Task: estimate the DFT (r2SCAN) result for monoclinic BaAgBiS3 (P21/m, No. 11).
Answer: theoretical band gap 1.40 eV

Task: estimate the DD-PBE0 result for a neutral aluminum antisite on the indium site (site 2 of 2) in rhombohedral InAl2N3 (R3, No. 146) (24-atom supercell).
Answer: theoretical widest gap near the Fermi level 3.574 eV and theoretical gap between filled and empty levels 3.574 eV

Task: estimate the DFT (PBEsol) result for a selenium substitutional on oxygen (2-fold site) in triclinic Ag3AsO4 (P-1, No. 2) (1/16 substitution).
Answer: lattice constant a 5.027 Å, lattice constant b 5.780 Å, lattice constant c 9.778 Å, mean distance from the doped site to its nearest neighbour 2.324 Å and change in volume per atom 4.798 %

Q: What does DFT (PBEsol) give for a (0 1 0)-oriented surface of triclinic Cd3Hg2STe4 (P1, No. 1) (thickness t = 9.0 Å)?
A: The ionization energy is 5.23 eV.